Calculated properties

Q: What does LAK give for Mg4MnCd3S4Te4 (space group No. 8)?
A: The total magnetic moment per atom is 0.31 μ_B/atom.

Task: estimate the DFT (PBEsol) result for Ba2CoSeO6 (space group No. 225).
Answer: total magnetic moment per atom 0.32 μ_B/atom

Task: estimate the DFT-LDA result for MnAs (space group Pnma) (on the lattice of MnP).
Answer: total magnetic moment per atom 0.54 μ_B/atom
As measured, unstrained MnAs (NiAs type, P63/mmc) has a saturation moment per atom of 1.7 μB (extrapolated to 0 K, magnetization).

Q: What does r2SCAN meta-GGA give for ScTi2Cr3 (space group No. 123) (remark: not the ground state)?
A: The total magnetic moment per atom is 1.09 μ_B/atom.

Q: What does mBEEF give for MnN (space group No. 139) (under biaxial strain of -2% in the (100) plane)?
A: The total magnetic moment per atom is 0.00 μ_B/atom.

Q: What does OFR2 give for PtV2Se6 (space group C2/m) (spins ferromagnetic)?
A: The total magnetic moment per atom is 0.25 μ_B/atom.

Task: estimate the r2SCAN meta-GGA result for CoNi2Cu2Al5 (space group No. 99).
Answer: total magnetic moment per atom 0.08 μ_B/atom

Q: What does r2SCAN meta-GGA give for MnPt2Co (space group I4/mmm) (remark: not the ground state)?
A: The total magnetic moment per atom is 1.57 μ_B/atom.

Q: What does EV93 give for Co4Cu5Ni (space group No. 10) (ε = +1.6% along [100], all other strain components zero)?
A: The total magnetic moment per atom is 0.74 μ_B/atom.

Q: What does r2SCAN meta-GGA give for Mn3IrRhSe8 (space group No. 8) (remark: not the ground state)?
A: The total magnetic moment per atom is 0.85 μ_B/atom.

Task: estimate the HSE06+D3(BJ) result for Mo3VS8 (space group No. 187) (under biaxial strain of -0.75% in the (0001) plane).
Answer: total magnetic moment per atom 0.08 μ_B/atom

Q: What does DFT (PBEsol) give for Mn5CuGe2 (space group No. 38) (uniaxial strain ε = -1% along [010])?
A: The total magnetic moment per atom is 1.04 μ_B/atom.

Q: What does DFT (PBEsol) give for langasite Ba3Fe3Si2TaO14 (120° magnetic order)?
A: The total magnetic moment per atom is 0.00 μ_B/atom.

Task: estimate the AM05 result for CoSiPt4 (space group No. 65).
Answer: total magnetic moment per atom 0.31 μ_B/atom

Task: estimate the BLYP result for FeWO4 (space group No. 2).
Answer: total magnetic moment per atom 0.67 μ_B/atom

Task: estimate the DFT-LDA result for In5MnPt6 (space group No. 71).
Answer: total magnetic moment per atom 0.35 μ_B/atom

Q: What does rev-vdW-DF2 give for V2Se5 (space group P21/m)?
A: The total magnetic moment per atom is 0.17 μ_B/atom.

Task: estimate the DFT (PBEsol) result for Fe8Al2Si (space group No. 12) ((010)-layered antiferromagnetic order).
Answer: total magnetic moment per atom 0.00 μ_B/atom

Task: estimate the optB88-vdW result for Ti2Cu3 (space group I4/mmm) (+1% biaxial strain in the (001) plane, other dimensions held).
Answer: total magnetic moment per atom 0.18 μ_B/atom

Q: What does r2SCAN-L give for Hf2Co6B (space group No. 225) (under biaxial strain of +1.5% in the (001) plane)?
A: The total magnetic moment per atom is 0.31 μ_B/atom.

Q: What does r2SCAN meta-GGA give for Cr3Ir13 (space group No. 38) (remark: doubtful)?
A: The total magnetic moment per atom is 0.34 μ_B/atom.

Task: estimate the HISS result for SrMnPb (space group No. 129) (keeping the SrMnGe lattice).
Answer: total magnetic moment per atom 1.28 μ_B/atom

Task: estimate the r2SCAN meta-GGA result for CaMnPH (space group No. 186) (keeping the CaZnPH lattice).
Answer: total magnetic moment per atom 1.23 μ_B/atom

Task: estimate the DFT (PBEsol) result for Co2Pd2Ni3 (space group No. 8).
Answer: total magnetic moment per atom 0.90 μ_B/atom

Q: What does WC give for Pt2PdNi4 (space group No. 12) (spin-polarized, FM)?
A: The total magnetic moment per atom is 0.53 μ_B/atom.

Q: What does rev-vdW-DF2 give for Cr3CP (space group No. 63) (spin-polarized, FM)?
A: The total magnetic moment per atom is 0.09 μ_B/atom.

Q: What does r2SCAN meta-GGA give for Fe3C (space group R-3c) (spins up-up-down)?
A: The total magnetic moment per atom is 0.52 μ_B/atom.
In experiments on Fe3C (cementite, Pnma), the saturation moment per atom is 1.2 μB (291 K, average per Fe atom at 18 C).

Q: What does DFT (PBEsol) give for LaRh2O6 (space group P-31m)?
A: The total magnetic moment per atom is 0.29 μ_B/atom.

Task: estimate the r2SCAN meta-GGA result for Ru3Ni2 (space group No. 166).
Answer: total magnetic moment per atom 0.29 μ_B/atom

Q: What does DFT (PBEsol) give for Mn3CoGa4 (space group No. 123) (keeping the Mn3CoAl4 lattice)?
A: The total magnetic moment per atom is 0.85 μ_B/atom.

Task: estimate the r2SCAN meta-GGA result for MnCo2Pt5Ni2 (space group No. 10).
Answer: total magnetic moment per atom 1.18 μ_B/atom

Q: What does DFT (PBEsol) give for SmIr3B (space group No. 221)?
A: The total magnetic moment per atom is 1.01 μ_B/atom.